Computed values

When interstitial As at the Σ19 (331)[1-10] symmetric tilt grain boundary in diamond-cubic Si (charge 0, one solute atom per 0.97 nm²) is calculated with r2SCAN (remark: not checked against measurements), the ΔE_seg for the lowest-energy segregation site, bulk Si interstitial reference (negative = attractive) is -2.00 eV.
We ran rev-vdW-DF2 on B_P in free-standing monolayer phosphorene and found that its stable defect charge q (EF = midgap) is 0.00 e.
When the band of the O-H stretch of hydrogen-bonded OH bonded to Mo and Si (one mode per cell) at the reacting site after the step Mo(CO)6 → Mo(CO)5* + CO on α-cristobalite SiO2(101) with 4.9 single silanols per nm² (1.6 nm² cell) is calculated with r2SCAN+rVV10 (remark: such values missed their lab check in r2SCAN+rVV10; the product may have lower forms), the harmonic wavenumber is 3531 cm⁻¹ and the harmonic frequency with H replaced by D is 2572 cm⁻¹.
We ran r2SCAN+SOC + Boltzmann transport with a constant mean free path on hexagonal HfPRu (r2SCAN structure) (remark: the same calculation in r2SCAN missed its lab check; so anisotropic that a polycrystal's value can lie far from the mean) and found that its effective carrier density derived from the magnitude of the averaged Hall coefficient at 295 K is 0.907 ×10²² cm⁻³ and its Hall mobility at 295 K divided by the mean free path in nm is 4.17 cm²/Vs.
We ran HISS on nitrogen substituting for oxygen in amorphous indium gallium zinc oxide (In:Ga:Zn = 2:3:1) (at an O site originally bonded to Ga at 1.91 Å, Zn at 1.95 Å, Zn at 1.98 Å, In at 2.20 Å) (remark: a learned potential made the glass; not checked against measurements, and a related check on crystals missed; one site in one model) and found that its energy of the oxygen vacancy filling reaction with half a molecule of N2 (defect charge 0 unfilled and -1 filled, Fermi level at the conduction band minimum, negative if favoured) is -0.69 eV and its energy of the oxygen vacancy filling reaction with half a molecule of N2 (defect charge +2 unfilled and -1 filled, Fermi level at the conduction band minimum, negative if favoured) is -2.82 eV.
We ran r2SCAN+rVV10 on wurtzite AlN, 180° DW, (21-30) wall plane, V_N at the wall (an IDB* with a kink every 2½ cells, whose step moves those kinks, charge +3, one defect per 123 Å² of wall) (remark: not checked against measurements) and found that its clean-wall barrier for an equal wall area is 1.518 eV.
We ran HSE06 ΔSCF on r2SCAN+rVV10 geometries on a Ta atom (in C10H30N5Ta; bonded to 5 N, and to O of the surface) of reacted Ta(NMe2)5 (split into C8H24N4Ta (on Ga and O) and C2H6N (on Ga)) on pristine am-InGaZnO4 surface (coverage 0.86 per nm²) (remark: not checked against measurements; one small patch, and a learned potential made the glass; other products may be lower; less sure for a transition metal in a compound) and found that its core-level Ta 4f7/2 binding-energy shift (relative to Ta bonded to 5 N in gaseous Ta(NMe2)5) is 1.55 eV.
We ran rev-vdW-DF2 on SiH3* on Si-terminated C54-TiSi2(111) precovered by Cl* at 7.3 nm⁻² (1.36 nm² cell) (remark: this method missed its lab check on clean surfaces; the surface itself rearranges; the layer rearranges into a lower form than its reference; an adsorbed state may be short-lived; the layer has a lower arrangement that the search missed; may include a further rebuilding of the surface) and found that its formation energy w.r.t. SiH4(g) + H2(g) is -0.43 eV and its E_ads − E_ads(clean surface), positive if weaker is -0.03 eV.
We ran ωB97M-V/SMD//B3LYP-D4 on the second intermediate in the aqueous cleavage of the Si-O bond of Si(OH)2F-OH by H3PO4 (3 further explicit waters, etchant at 1 mol/L, associative path; at this point: adduct) and found that its Si(central)–O(leaving) Wiberg index is 0.39, its IAO atomic charge at the Si centre is 1.94 e and its leaving O atom charge (IAO) is -0.72 e.
When an O atom (bonded to 2 Ga and 1 Zn; 3.62 Å from the defect) at an O vacancy (charge +2; the missing O was bonded to 2 Ga and 2 Zn; nearest metals Ga at 2.5 Å, Zn at 2.6 Å, Zn at 3.0 Å, Ga at 3.1 Å and Zn at 3.1 Å) in amorphous Ga-Zn oxide (Ga:Zn = 1:1) is calculated with HSE06 on r2SCAN geometries (remark: such values missed their lab check; a learned potential made the glass), the ¹⁷O quadrupole coupling constant (C_Q) is 7.07 MHz.
When the reaction CCHCHO* + O* → CCHCO* + OH* on Ru(0001) is calculated with RPBE//rev-vdW-DF2, the activation energy Ea (reference: reactants adsorbed separately) is 1.80 eV.
We ran RPBE//rev-vdW-DF2 on the reaction Rh(C2H4)(Cp)* → Rh(Cp)* + C2H4* on Al/Rh-terminated RhAl(110) (remark: this method puts whole depositions too far uphill) and found that its reaction energy relative to isolated adsorbed species, without coadsorbate interactions is -0.94 eV.
We ran r2SCAN on HSE06 geometries on the (Va_O–Va_O) defect complex in hafnium(IV) silicate (I41/amd, No. 141) (charge +1, spin 1/2, about C2v symmetry, nucleus: O with 1 Si at 1.65 Å and 2 Hf at 2.10 to 2.25 Å, 3.81 Å from the atom with the most spin, mean of 2 alike) and found that its Voronoi atomic spin population ρ is 0.032 electrons.
When the AlH2(C2H4)⁻ + H dissociation channel of electron attachment to an isolated AlH3(C2H4) molecule is calculated with B2GP-PLYP-D3(BJ)//ωB97X-D3(BJ) (remark: not checked against measurements), the Eth (thermochemical, 0 K) is 1.42 eV.
When one Ga atom on defect-free freestanding single-layer 1H-MoSe2 is calculated with r2SCAN+rVV10 (remark: this method missed its lab check), the binding energy at the most stable site, relative to the free atom (positive = bound) is 1.25 eV, the ETS (through-sheet penetration, free atom = 0) is 1.91 eV, the energy change on moving one Ga atom from the bulk to its most stable site is 1.79 eV and the energy at the through-sheet saddle point with respect to bulk gallium is 4.94 eV.
When diffusion of the Al self-interstitial along the coincidence interface of NiAl(110) with Si-terminated 3C-SiC(111) (matched at 10:14 surface cells, rotated by 10.9°, SiC strained by 1.4% and -0.6%) is calculated with r2SCAN (remark: this method missed its lab check; an idealized interface; the defect's lowest form includes an antisite, and might come apart; a path might leave an antisite behind; may depend on the cell's width), the activation energy for migration along [001] is 1.93 eV, the lowest-direction migration energy relative to bulk is 1.04 eV and the migration barrier in the easiest direction minus the bulk's, plus the segregation energy is -2.75 eV.
When CH3I* on Mo(111) is calculated with rev-vdW-DF2 (remark: this method missed its lab check on binding energies), the harmonic ΔG_ads at 200 °C, 10 Pa is -0.06 eV, the harmonic ΔG_ads at 300 °C, 10 Pa is 0.16 eV and the harmonic ΔG_ads at 400 °C, 10 Pa is 0.37 eV.
We ran r2SCAN+rVV10 on the etch step COF2(g) → COF (on 1 Mg and 1 O) + F (on 2 Mg) (COF2 breaking its C-F bond) on unpassivated MgO(100) surface (1.41 nm² cell) (remark: the product is barely a minimum) and found that its zero-point energy correction to the reaction energy relative to the separated reactants is 0.03 eV.
When an O atom (bonded to 3 In and 1 Zn; 3.90 Å from the defect) at an O vacancy holding one H (charge +1; as H on metal; the missing O was bonded to 3 In and 1 Ga; nearest metals In at 2.2 Å, In at 2.2 Å, In at 2.3 Å, Ga at 2.4 Å and In at 3.1 Å) in amorphous In-Ga-Zn-O (In:Ga:Zn = 4:1:1) is calculated with LAK on r2SCAN geometries (remark: such values missed their lab check; a learned potential made the glass), the ¹⁷O quadrupole coupling constant (C_Q) is 1.44 MHz.
We ran r2SCAN+rVV10 on a neutral Sn atom on Si's site in Si(001)-(2×1):H at −3.0% in-plane strain (2.22 nm² cell) (remark: its k-points omit Γ, so the gap may be too wide) and found that its calculated gap of the thin slab with its surface states (with Sn in the third atomic layer (between the dimer rows)) is 1.13 eV and its calculated gap of the thin slab with its surface states (with Sn in the third atomic layer (under a dimer row)) is 1.13 eV.
We ran transition-state theory on r2SCAN+rVV10 on bis(ethylcyclopentadienyl)ruthenium adsorbed on a full inhibitor layer of aniline (bound by aniline + OH* → C6H6N* + H2O; 2.7 per nm²), less one molecule per cell, on amorphous TiO2 with 4.1 OH per nm² (1.46 nm² cell) (remark: not checked against measurements; one patch of a glass that a learned potential made; with estimated vibrations) and found that its Arrhenius activation energy of molecular desorption at 250 °C is 1.02 eV, its base-10 logarithm of the Arrhenius A factor for non-dissociative desorption in s⁻¹ at 250 °C is 18.2, its log10 of the first-order rate constant for molecular desorption in s⁻¹ at 150 °C is 6.0, its log10 of the first-order rate constant for molecular desorption in s⁻¹ at 250 °C is 8.4 and its log10 of the first-order rate constant for molecular desorption in s⁻¹ at 350 °C is 10.0.
When the reaction N-[C3H7Cl2Si]* + MoO2Cl2 → N-MoOCl2(O[C3H7Cl2Si])* at a full inhibitor layer of trichloro(propyl)silane (bound by Si(nPr)Cl3 + H* → SiC3H7Cl2* + HCl; 2.6 per nm²), less one molecule per cell, on a-Si3N4 slab terminated by NH2 (4.3 nm⁻²) and NH (4.3 nm⁻²) (1.16 nm² cell, gas at 10 Pa) is calculated with transition-state theory on HSE06-D3(BJ)//r2SCAN+rVV10 (remark: not checked against measurements; an unconfirmed saddle; its edge-sharing tetrahedra may be unusually reactive; one patch of a glass that a learned potential made; the slab has a lower form; with estimated vibrations), the log k (base 10, k in s⁻¹) for the surface reaction from the adsorbed state at 400 °C is -2.5.
We ran r2SCAN+rVV10 on the (100) 180° DW in polar Pca21-phase ZrO2 (with the tetragonal pattern kept and the polar layers in register, strained across the polar axis by 0% along a and +1.5% along b) and found that its average bond length of Zr in the domain interior is 2.167 Å, its mean bond length dav of Zr in the domain-wall layer is 2.164 Å and its mean bond length about Zr atoms at the energy maximum along the wall-migration path is 2.176 Å.
We ran rev-vdW-DF2 on Ni(PF3)4 adsorbed on the (010) surface of NiSi with mixed Ni/Si termination (lattice parameters b < a < c) (remark: this method missed its lab check; the surface itself rearranges) and found that its adsorption energy E_ads (negative = bound) is -0.46 eV and its formation energy relative to Ni(s), HF(g), PH3(g) and H2(g) is -7.97 eV.
We ran harmonic transition-state theory on rev-vdW-DF2 on adsorbed MoCl4 + adsorbed H → adsorbed MoCl3 + adsorbed HCl on Si-terminated Mo3Si(110) (remark: this method missed its lab check on barriers; the saddle is only one stage's, and another may be higher; DFT didn't follow the whole path) and found that its log10 of the forward reaction rate per site in s⁻¹ at unit coverages and 200 °C is 4.6, its log10 of the forward reaction rate per site in s⁻¹ at unit coverages and 300 °C is 6.2, its log10 of the forward reaction rate per site in s⁻¹ at unit coverages and 400 °C is 7.3 and its log₁₀(k_−1/s⁻¹), reverse step, per site with θ = 1 for each reacting adsorbate, T = 300 °C is 7.9.
When adsorbed RuH2 + adsorbed H → adsorbed RuH + adsorbed H2 on Al-terminated RuAl(100) is calculated with optB88-vdW//rev-vdW-DF2 (remark: the same calculation in rev-vdW-DF2 missed its lab check; a stray imaginary mode, so a lower structure may lie near; a lower minimum lies just before the saddle; no saddle was found on the path), the barrier along the proposed path, relative to the separately adsorbed reactants is 1.27 eV.
We ran harmonic transition-state theory on rev-vdW-DF2 on SiH2CH3* dissociation to CH3* + SiH2* on Mo5Si3(110)-Si (remark: this method missed its lab check on barriers) and found that its log10 of the rate constant of the forward reaction in s⁻¹ at 200 °C is -6.0, its log10 of the rate constant of the forward reaction in s⁻¹ at 300 °C is -2.8, its log10 of the rate constant of the forward reaction in s⁻¹ at 400 °C is -0.5 and its log₁₀(k_−1/s⁻¹), reverse step, per site with θ = 1 for each reacting adsorbate, T = 300 °C is 1.4.
We ran r2SCAN on a freestanding 2.37-nm-thick (111)-oriented thin film of metallic silver (Fm-3m, No. 225) (10 atomic layers, 300 K, current along [1-21]) (remark: not checked against measurements) and found that its ballistic electrical conductance per unit transverse length is 25.8 G₀/nm, its ballistic conductance normalised to cross-sectional area is 0.845 ×10¹⁵ S/m², its area-normalized ballistic conductance relative to bulk is 0.973 and its (σ/τ)/(σ/τ)_bulk at equal constant τ is 0.954.
When one adsorbed Rh atom at a B-type step (triangular microfacet) of Rh(111) with an alternating Rh–Sn step edge is calculated with r2SCAN+rVV10 (remark: the adatom is metastable, as it's lower once it enters or rearranges the surface; the slab's magnetism may be an artefact; the added element's arrangement is assumed), the adatom energy at the step bottom relative to the terrace is -0.879 eV.
When gaseous WO2(OtBu)2 is calculated with PBE0-D3(BJ), the d_min(W-O), central atom to ligand is 1.707 Å, the r_max(W–O), central atom to ligand is 1.856 Å, the intrinsic atomic orbital (IAO) charge of the central W atom is 1.92 e and the Bader partial charge on the W centre is 2.94 e.
When the reaction Ti(N(CH3)2)2CpN* → Ti(N(CH3)2)CpN* + N(CH3)2* on N/Ti-terminated TiN(100) is calculated with harmonic transition-state theory on RPBE//rev-vdW-DF2 (remark: the saddle has no imaginary mode on a rigid slab; the barrier may be too low, as DFT didn't follow the whole path), the log10 of the rate constant of the forward reaction in s⁻¹ at 200 °C is 10.4, the log10 of the rate constant of the forward reaction in s⁻¹ at 300 °C is 10.7, the log10 of the rate constant of the forward reaction in s⁻¹ at 400 °C is 11.0 and the log₁₀(k_−1/s⁻¹), reverse step, per site with θ = 1 for each reacting adsorbate, T = 300 °C is 0.6.
We ran B3LYP-D4/C-PCM on F⁻-mediated splitting of Ti(OH)2F-OTi(OH)3 (TiO2 model cluster) at its Ti–O bond under aqueous conditions (3 further explicit waters, etchant at 1 mol/L, a path on which the metal first binds the new group) (remark: this method missed its lab check; the metal has fewer neighbors than in many solids, so may react far more easily than its film; the metal may hold too few waters; ωB97M-V's barriers on metals are below measured ones; forms with a further bridge, which can be much lower, were left out) and found that its ΔG at 25 °C from the lower to the upper of the two points defining the ωB97M-V barrier is 48.5 kJ/mol.